Calculated properties

## ThTl3(111) surface (Pm-3m), 5.5 Å thick film
r2SCAN+SOC results
remark: doubtful: it includes the strain energy of another functional's geometry
surface energy per unit area: 0.79 J/m²